crystal, space group, functional, bulk elastic modulus [GPa], experiment
Co2TiZrSb2, P-4m2, PET-OMat-S+D3(BJ) (machine-learned potential), 147, -
Pt2AgNi, R-3m, MACE-MPA-0 (machine-learned potential), 187, -
ZrIrP2, P4/nmm, r2SCAN, 168, -
cubic Laves phase Zn2Mg, -, PET-OMAD-S (machine-learned potential), 67, "Zn2Mg (C14, P63/mmc): bulk modulus 59.4 GPa"
delafossite AgAlO2, R-3m, PBE, 154, -
CoZnO2, P1, rigid-ion Morse (force field), 133, -
HfTe2, P63mc, PBE+D3(BJ), 30, -
Ge5SnN8, Pm, PET-OMat-S (machine-learned potential), 144, -